Computed values

Q: What does RPBE//r2SCAN+rVV10 give for the reaction Zn(acac)* + F* + Sn(acac)2(g) → Zn(acac)2* + SnF(acac)(g) at a top Zn atom (originally bonded to 5 F) on ZnF2(110) (1.65 nm² cell) (remark: not checked against measurements; a state may be metastable; crowded by its periodic images)?
A: The reaction energy of the ligand's uptake is 1.26 eV.

Q: What does r2SCAN+rVV10 give for the reaction GaCl3(py)* + pyridine(g) → GaCl3(py)2* (py = pyridine) at a top Ga atom (originally bonded to 3 O) on bare β-Ga2O3(010) (1.37 nm² cell) (remark: not checked against measurements; a state may be metastable; crowded by its periodic images; the surface is metastable, as it has a lower form)?
A: The reaction energy of the ligand's uptake is -0.57 eV.

Task: estimate the ωB97M-V//r2SCAN+rVV10 result for the reaction Al* + Hacac(g) → Al(acac)* + H* (on O) at a top Al atom (originally bonded to 3 O) on clean (0001) facet of α-Al2O3 (1.37 nm² supercell) (remark: not checked against measurements).
Answer: reaction energy of the ligand's uptake -3.15 eV

Task: estimate the rev-vdW-DF2//r2SCAN+rVV10 result for the reaction Zr(CO)* + CO(g) → Zr(CO)2* at a top Zr atom (originally bonded to 6 F) on β-ZrF4 (-111) surface (1.80 nm² supercell) (remark: not checked against measurements; a state may be metastable).
Answer: reaction energy of the ligand's uptake -0.01 eV

Task: estimate the RPBE//r2SCAN+rVV10 result for the reaction Co* + Cl* + H2(g) → CoH* + HCl(g) at a top Co atom (originally bonded to 5 Cl) on CoCl2(10-14) (1.49 nm² cell) (remark: not checked against measurements; another spin state is close in energy).
Answer: reaction energy of the ligand's uptake 1.23 eV

Task: estimate the RPBE//r2SCAN+rVV10 result for the reaction Ni* + en(g) → Ni(en)* (en = ethylenediamine) at a top Ni atom (originally bonded to 5 Cl) on (10-14)-oriented NiCl2 surface (1.44 nm² supercell) (remark: not checked against measurements).
Answer: reaction energy of the ligand's uptake -0.98 eV

Task: estimate the r2SCAN+rVV10 result for the reaction Zr(CF3COO)* + CF3COOH(g) → Zr(CF3COO)2* + H* (on O) at a top Zr atom (originally bonded to 6 O) on bare monoclinic ZrO2(-111) (1.33 nm² cell) (remark: not checked against measurements; a state may be metastable).
Answer: reaction energy of the ligand's uptake -2.23 eV

Task: estimate the r2SCAN+rVV10 result for the reaction Hf(Me2amd)2* + Cl* + H(Me2amd)(g) → Hf(Me2amd)3* + HCl(g) (Me2amd = N,N'-dimethylacetamidinate) at a top Hf atom (originally bonded to 4 O and 3 Cl) on chlorinated monoclinic HfO2(-111), with 9.2 Cl per nm² (1.31 nm² cell) (remark: not checked against measurements; includes the strain of a crowded layer; may include a rearrangement of the surface).
Answer: reaction energy of the ligand's uptake 0.46 eV